With r2SCAN, we obtain for the (210) surface of LiNiAl2 [Fm-3m] (no spin) a surface energy of 1.54 J/m².
Calculations on CoNaNi2O6 [P2/m, No. 10] with r²SCAN+U+rVV10 yield a density of 4.53 g/cm³ and an energy above competing phases of 41 meV/atom.
Calculations on Pt7Si6Y [R-3m, No. 166] with r2SCAN yield a volume of 17.7 Å³ per atom.
With r2SCAN, we obtain for the (110) surface of NiGaGe [F-43m] (no spin) a work function of 4.75 eV.
With r²SCAN+rVV10, we obtain for MoO18Te5 [P-3, No. 147] a density of 6.20 g/cm³, an energy above competing phases of 16 meV/atom and a cohesive energy of 4.08 eV/atom.
With DD-RSH-CAM with spin-orbit coupling, we obtain for NO4Sr4Y [I4/m, No. 87] a theoretical band gap of 3.68 eV.
With r²SCAN+U, we obtain for Sr2LaCuNi2Te2O12 [P21] a largest atomic moment of 1.70 μB, a magnetisation of 0.00 T and a lead of parallel spins over the best other order of -16 meV per magnetic atom.
With r2SCAN, we obtain for GaLiNb2O4 [P63/mmc, No. 194] a volume of 10.8 Å³ per atom.
Calculations on MgNiCuSn [F-43m] with HSE06 yield a net moment of 0.00 μB per atom.
With r2SCAN, we obtain for C3Nb4Pb2 [R-3m, No. 166] a density of 9.17 g/cm³, a cohesive energy of 6.47 eV/atom and a states at Fermi level of 0.299 per eV per atom.
With r2SCAN, we obtain for the (211) NZr2 surface [P42/mnm, No. 136] a work function of 3.15 eV.
With HSE06 (on a learned potential's structures, which DFT didn't relax again where its forces were small, with any size correction from that potential's own relaxations, and in HSE06's lattice), we obtain for La4Fe2GaAlO12 [R32] (ion: O, by: vacancy, directions: 1) (remark: here with no correction for the supercell's size) a migration barrier for O by vacancies along the easiest path, by HSE06 of 0.49 eV.
With r²SCAN+rVV10, we obtain for the (01-11) I2Mg2S surface [P-3c1, No. 165] a surface energy of 0.25 J/m².
Calculations on O23PdW8 [P1, No. 1] with HSE06 yield a net moment of 0.00 μB per atom.
With r²SCAN+rVV10, we obtain for CSSeTa2 [P63mc, No. 186] a density of 9.82 g/cm³, an energy above competing phases of 60 meV/atom, a cohesive energy of 6.99 eV/atom and a states at Fermi level of 0.13 per eV per atom.
Calculations on BeCa2P4Zn3 [C2/m, No. 12] with r2SCAN yield a net moment of 0.00 μB per atom.